Calculated properties

wurtzite-type GaN with scandium substituted on 50% of the cation sites, (0001) film at -3% biaxial strain, one quasi-random Ga24Sc24N48 cell, uniform polarization reversal through the layered hexagonal structure | r²SCAN+rVV10 (remark: not checked against measurements) | ferroelectric switching energy barrier 365.6 meV per formula unit | energy of the polarization-reversed state with respect to the starting state, for a fixed dopant arrangement 0.9 meV per formula unit
product complex of the gas-phase ligand exchange Rh(Me-amd)(CO)2 + AlH3 → RhH(CO)2 + AlH2(Me-amd), singlet; Me-amd: N,N'-dimethylacetamidinate | ωB97M-V//ωB97X-D3(BJ) (remark: not checked against measurements) | enthalpy minus the summed enthalpies of the isolated reactants, all at 298 K -252.0 kJ mol⁻¹
wurtzite-type GaN with indium substituted on 16.7% of the cation sites, (0001) film at -1% biaxial strain, one quasi-random Ga40In8N48 cell | r²SCAN+rVV10 (remark: not checked against measurements) | a-axis length 3.204 Å | cell length c 5.289 Å
MoO<sub>2</sub>(C<sub>2</sub>H<sub>4</sub>)Cl adsorbed on the Mo(110) surface | rev-vdW-DF2 | Mo–H bond length in the adsorbate 2.00 Å | longest C-H bond length in the adsorbate 1.16 Å | d(C–C) in the adsorbate 1.49 Å | Mo–Cl bond length in the adsorbate 2.63 Å | longest Mo-O bond length in the adsorbate 2.17 Å
4H-SiC, Co<sub>i</sub>, in the lowest form on its migration path | r2SCAN meta-GGA (remark: the supercell may bias an open shell's anisotropy; not checked against measurements) | P<sub>min</sub> (q = 0), lowest principal value of the elastic dipole tensor P<sub>ij</sub> (P > 0 for expansion) 11.8 eV | middle principal value of the elastic dipole tensor P<sub>ij</sub> at q = 0 (positive = expands the crystal) 12.0 eV | largest eigenvalue of the defect force-dipole tensor at charge 0 (positive when the defect expands the lattice) 13.5 eV
HCOOH* + O* → HCOO* + OH* on Ru(0001) (11.8 O/nm² precoverage), 1.02 nm² cell | harmonic transition-state theory on optB88-vdW//rev-vdW-DF2 (remark: the same calculation in rev-vdW-DF2 missed its lab check on clean surfaces' barriers) | log10 of the forward rate constant in site⁻¹ s⁻¹ at 200 °C and unit coverages 6.5 | log10 of the forward rate constant in site⁻¹ s⁻¹ at 300 °C and unit coverages 7.4 | log10 of the forward rate constant in site⁻¹ s⁻¹ at 400 °C and unit coverages 8.1 | lg(k<sub>rev</sub>/s⁻¹) at 300 °C, site-normalised, unit coverages 7.3
hydroxylated α-cristobalite SiO<sub>2</sub>(101) (single silanols, 4.9 OH/nm²), C atom (in C6H16MoN3; bonded to 3 H and N; one of 2 alike) of the adsorbed product of the step O-Mo(NtBu)2(NMe2)* → O-Mo(NtBu)(NMe2)(NH)* + Me2C=CH2 (earlier: Mo(NtBu)2(NMe2)2 binds at O-H and loses NMe2 as HNMe2), coverage 0.61 per nm² | PBEsol ΔSCF on r²SCAN+rVV10 geometries (remark: not checked against measurements; the product may have lower forms) | core-level C 1s binding-energy shift (relative to C bonded to 3 H and N in gaseous Mo(NtBu)2(NMe2)2) 0.57 eV
the gas-phase dissociative ionization e⁻ + TeCl(OiPr) → TeCl⁺ + OiPr + 2 e⁻ | CCSD(T)//ωB97X-D3(BJ) (remark: not checked against measurements) | thermodynamic energy threshold E<sub>thr</sub> at 0 K 11.26 eV
zinc-blende CdS (space group F-43m), Cr on Cd's site | DD-RSH-CAM (remark: this method missed its lab check on levels) | zero-phonon line energy E<sub>ZPL</sub> for capture of an electron by the defect with charge +1 1.88 eV | reorganization energy for electron capture by the q = +1 defect 0.60 eV | average vibrational quantum for electron capture by a centre of charge +1 34 meV | HR factor S, lower limit (e⁻ capture, charge state +1) 17.4 | classical activation energy for non-radiative electron capture by a centre of charge +1 0.68 eV | PL peak position for radiative electron capture by the +1 charge state 1.28 eV
monoclinic HfO<sub>2</sub>, (C<sub>O</sub> + N<sub>O</sub>) complex, charge +3, on the O site with 3 Hf at 2.04 to 2.14 Å, atom: C with 1 N at 1.18 Å and 2 Hf at 2.41 to 2.47 Å, part of the defect | r²SCAN ΔSCF (remark: such values missed their lab check) | C 1s BE shift referenced to the C_i defect with charge +4 -4.90 eV | initial-state C 1s binding-energy shift with respect to the C interstitial with charge +4 -4.39 eV | final-state contribution to the C 1s core-level shift relative to interstitial C in charge state +4 -0.51 eV
molecular H<sub>2</sub> at an interstitial site in a-In-Ga-O (In:Ga atomic ratio 1:1), mean over sites beside voids | r²SCAN + transition-state theory (remark: a learned potential made the glass; not checked against measurements) | common logarithm of the H<sub>2</sub> jump rate over the lowest barrier, per second, 100 °C, charge state 0 -0.9 | common logarithm of the H<sub>2</sub> jump rate over the lowest barrier, per second, 250 °C, charge state 0 2.8 | common logarithm of the H<sub>2</sub> jump rate over the lowest barrier, per second, 400 °C, charge state 0 4.9
gas-phase dissociation GeMe3(OAc) → GeMe3 + OAc | B2GP-PLYP-D3(BJ)//ωB97X-D3(BJ) (remark: not checked against measurements) | bond strength (BDE, 0 K) 4.47 eV
beta-Si<sub>3</sub>N<sub>4</sub> (space group P6<sub>3</sub>/m, hexagonal), Au<sub>Si</sub>, net spin 1 μB at charge -2 and 0 μB at charge -3 | DD-r²SCAN | ΔQ in the one-dimensional configuration coordinate diagram (-2/-3) 7.40 amu^½ Å | largest atomic displacement between the -2 and -3 charge states 0.50 Å
B2 MgAu (space group Pm-3m, cubic) | RPBE (remark: not checked against measurements) | squared Drude plasma energy 73.6 eV²
H-terminated Si(100)-(2×1) with one H per dimer atom, reaction Si-H* + SiH3(NSi2H6) → Si-SiH3* + disilazane (ligand exchange on a hydrogen-ended surface), 1.18 nm² cell | r²SCAN+rVV10 | ΔZPE (adsorbed reactants → transition state) 0.05 eV | ZPE(TS) − ZPE(separated reactants) 0.08 eV | ZPE correction to E<sub>ads</sub> (before reaction) 0.03 eV | ΔZPE (separated reactants → separated products) 0.03 eV
gas-phase reaction ZnH(NEtMe) → Zn + HNEtMe | PBE0-D3(BJ) (remark: not checked against measurements) | molar enthalpy of reaction, Δ_rH_m, at 298 K -1.8 kJ mol⁻¹ | entropy of reaction at 298 K and 1 bar 113 J/(mol K)
reduced-density amorphous InGaZnO<sub>4</sub> (ρ = 5.24 g cm⁻³), In atom (neighbours O at 2.00, 2.04, 2.13 and 2.15 Å; nearest metal Ga at 3.07 Å; 5.13 Å from the defect) at an O vacancy (charge +1; the missing O was bonded to 1 In and 2 Zn; nearest metals Zn at 2.1 Å, Zn at 2.2 Å, In at 2.2 Å, Zn at 3.5 Å and In at 5.0 Å) | HSE06 on r²SCAN geometries (remark: a learned potential made the glass; this form is never the stable one in HSE06) | s contribution to the local spin moment in the PAW sphere 0.004 electrons | spin-up minus spin-down p occupancy of the atom's PAW sphere 0.000 electrons | d-orbital spin population in the atom's PAW sphere 0.001 electrons
decomposition of surface-bound PF<sub>2</sub>O to surface-bound PF<sub>2</sub> and oxygen adatom on Ir(111) | r²SCAN+rVV10//rev-vdW-DF2 (remark: not checked against measurements) | ΔE<sub>rxn</sub> (species adsorbed separately) 0.48 eV
intermediate in the aqueous cleavage of the Si-B bond of SiH2(OH)-BH3⁻ (a cluster model of boron-doped silicon) by water, 3 further explicit waters, in pure water, direct path with no adduct; at this point: with the bond whole | B3LYP-D4/C-PCM | Si–B distance to the leaving group 2.404 Å
Ni<sub>3</sub>Al (space group Pm-3m, cubic), interstitial F (F<sub>i</sub>) diffusion, under 1 bar of F2, as if the solution stayed dilute and no compound formed | RPBE + harmonic transition-state theory on rescaled r²SCAN geometries and vibrations (remark: not checked against measurements; run without spin, though r2SCAN would give the crystal moments) | common logarithm of the permeability coefficient in atoms per metre per second at 100 °C -1.6 | common logarithm of the permeability coefficient in atoms per metre per second at 400 °C 7.2 | common logarithm of the permeability coefficient in atoms per metre per second at 800 °C 11.3
free-standing (011) slab of monoclinic (P21/c) ZrO<sub>2</sub> with 6 cation layers, bare | HSE06 on r²SCAN+rVV10 geometries (remark: not checked against measurements) | surface energy per unit area (mean of both faces) 1.48 J/m^2 | total energy relative to the bulk m-phase (P21/c) 584.4 meV per cation | abs. face-to-face vacuum-level offset 0.00 eV
Al<sub>5</sub>W (space group P6<sub>3</sub>22, hexagonal) | RPBE (remark: not checked against measurements) | spin-summed Fermi surface area 12.0 Å⁻² | mean Fermi velocity v<sub>F</sub> 7.63 ×10⁵ m/s | N(E<sub>F</sub>) 0.165 states/(eV atom)
gas-phase ion-pair process e⁻ + GaF(OH)<sub>2</sub> → GaF(OH)⁺ + OH⁻ + e⁻ | r²SCAN-D4//ωB97X-D3(BJ) (remark: not checked against measurements) | thermodynamic energy threshold E<sub>thr</sub> at 0 K 11.11 eV
amorphous oxide of In and Zn in the atomic ratio 1:3, O atom (bonded to 4 Zn; 2.98 Å from the defect) at interstitial H (charge +1; as a hydroxyl; nearest metals Zn at 2.3 Å, In at 2.5 Å, Zn at 2.7 Å, Zn at 2.7 Å and Zn at 2.8 Å) | r2SCAN meta-GGA (remark: not checked against measurements; a learned potential made the glass; includes a lasting rearrangement of the glass; without the cell's charged background, about 0.2 eV higher per unit of positive charge; with the core hole its sign may differ) | initial-state chemical shift of the O 1s binding energy from its mean in the defect-free film -0.37 eV | O 1s binding energy shift in the initial-state approximation, relative to the same atom without the defect -0.26 eV
Si adatom on the Ca/Si-terminated (001) surface of CrB-type CaSi, ideal cut | r²SCAN + transition-state theory with r²SCAN vibrations (remark: this method missed its lab check on pure metals' adatoms; a lower path may exist; uses lower magnetic states in which it wasn't relaxed; this ideal face wouldn't be stable in equilibrium) | base-10 logarithm of the defect diffusion coefficient (cm²/s) across [100] at 300 °C -16.5 | log₁₀ δD (surface mass transport, cm³/s, 100 °C, across [100], stoichiometric) -35.5 | log₁₀ δD (surface mass transport, cm³/s, 300 °C, across [100], stoichiometric) -26.0 | log₁₀ δD (surface mass transport, cm³/s, 400 °C, across [100], stoichiometric) -23.4
adsorbed gold cluster of 4 atoms on clean AlN(10-10), lowest form found, unreacted with the surface | HSE06+D3(BJ)//r²SCAN+rVV10 (remark: the same calculation in r2SCAN+rVV10 missed its lab check; a larger cell may hold a lower, longer shape) | per-atom dissociation energy of the supported cluster into isolated adatoms 0.76 eV | mean adsorption energy per atom relative to free atoms (positive = exothermic) 2.96 eV | energy required to break up into separate 2- and 2-atom clusters on the surface 0.44 eV
gaseous LaCl2, name: lanthanum dichloride | ωB97M-V//ωB97X-D3(BJ) | La(6s) character of the attached electron's orbital at the anion's equilibrium geometry 70 % | La(5d) character of the attached electron's orbital at the anion's equilibrium geometry 21 % | proportion of the added electron's orbital lying outside the occupied shells of the free atoms at the optimized anion geometry 8 % | RMS radius of the excess-electron orbital in the relaxed anion 2.7 Å
Au1 I1 Te2 (space group Pmma), r2SCAN structure, axes b < c < a | r²SCAN + Boltzmann transport with a constant mean free path (remark: this method missed its lab check; without dispersion, so weakly bound layers or chains may lie too far apart; its Fermi surface is small, so slight doping could change this greatly; so anisotropic that a polycrystal's value can lie far from the mean) | 1/(e·abs(mean R<sub>H</sub>)) at 295 K 0.0415 ×10²² cm⁻³ | carrier Hall mobility normalised to a mean free path of 1 nm at 295 K 6.37 cm²/(V s)
bare Cu(111), tricarbonyl(2,3-dimethylbutadiene)ruthenium adsorbed on a full inhibitor layer of butanethiol (bound by BuSH → C4H9S* + ½ H2; 6.1 per nm²), 1.48 nm² cell | r²SCAN+rVV10 | shortest oxygen–hydrogen distance, from the molecule to an inhibitor 2.55 Å | z(Ru, precursor) − z(top heavy atom, undisturbed layer) 4.3 Å | net QTAIM (Bader) charge of the adsorbed species -0.01 e
an isolated pair of neutral Cu and Lu atoms, lowest electronic state found, relative to the separate atoms | scalar-relativistic CCSD(T) (remark: not checked against measurements; less sure, as one determinant describes the pair poorly) | interatomic potential energy U(r) at r = 1.4 Å 19.96 eV
amorphous In-Zn oxide (In:Zn = 5:1), In atom (bonded to 5 O at 2.05 to 2.23 Å) (the lower in coupling of 2 such), defect-free, quenched sample 2 | r²SCAN with semicore states (remark: such values missed their lab check, which had only other elements; a learned potential made the glass) | ¹¹⁵In NQCC (C_Q) 194 MHz
the gas-phase dissociative electron attachment e⁻ + AlH(SiMe3) → Al(SiMe3) + H⁻ | B2GP-PLYP-D3(BJ)//ωB97X-D3(BJ) (remark: not checked against measurements) | thermodynamic energy threshold E<sub>thr</sub> at 0 K 1.77 eV